Simulation summary

compound & space group & system & theory & remark & energy of formation [eV per atom] \\
\hline
La$_6$SbBi$_5$ & C2/m & - & r²SCAN & doubtful: it includes the strain energy of another functional's geometry & -1.35 \\
Zr$_3$Mn$_2$Zn & P4/mmm & - & LDA & doubtful: it includes the strain energy of another functional's geometry & -0.15 \\
Hf$_2$NbSnS$_8$ & P2/m & freestanding sheet, layer count 1 & r2SCAN+D3(BJ) & - & -1.28 \\
Ti$_4$CoCu$_3$ & I4mm & - & HSE & doubtful: it includes the strain energy of another functional's geometry & -0.02 \\
LaCoRhPt$_3$ & Imma & - & r2SCAN+rVV10 & not the ground state; doubtful: it includes the strain energy of another functional's geometry & -0.60 \\
Hf$_2$SiAsTe$_2$ & P$\bar{4}$m2 & freestanding sheet, layer count 1 & r2SCAN+D3(BJ) & - & -0.79 \\
Zr$_2$TiV$_6$Mn$_3$ & Immm & - & HSE & - & 0.33 \\
MgZn$_3$S$_2$Te$_2$ & Pm & - & r2SCAN+D3(BJ)-ATM & - & -0.83 \\